Crystal & Case & Theory & Remark & Result \\
\hline
gaseous Pt(O2CH) & name: (formato)platinum & ωB97M-V//ωB97X-D3(BJ) & spin-contaminated; lacks the spin-orbit correction & Pt(5d) character of the hole left by vertical ionisation 68 %; O(2p) character of the hole left by vertical ionisation 27 %; root-mean-square radius of the orbital emptied on vertical ionisation 1.4 Å \\
gaseous Pt(O2CH)2 & name: bis(formato)platinum & ωB97M-V//ωB97X-D3(BJ) & - & Pt(5d) character of the hole left by vertical ionisation 79 %; O(2p) character of the hole left by vertical ionisation 21 %; root-mean-square radius of the orbital emptied on vertical ionisation 1.3 Å \\
gaseous Pt(C2H4)(CO)2 & name: dicarbonyl(ethylene)platinum & ωB97M-V//ωB97X-D3(BJ) & - & Pt(5d) character of the hole left by vertical ionisation 44 %; C(2p) character of the hole left by vertical ionisation 33 %; C(2s) character of the hole left by vertical ionisation 12 %; root-mean-square radius of the orbital emptied on vertical ionisation 1.7 Å \\
gaseous Pt(CO)2(OH2) & name: aquadicarbonylplatinum & ωB97M-V//ωB97X-D3(BJ) & - & Pt(5d) character of the hole left by vertical ionisation 56 %; Pt(6s) character of the hole left by vertical ionisation 24 %; O(2p) character of the hole left by vertical ionisation 8 %; C(2p) character of the hole left by vertical ionisation 7 %; root-mean-square radius of the orbital emptied on vertical ionisation 1.5 Å \\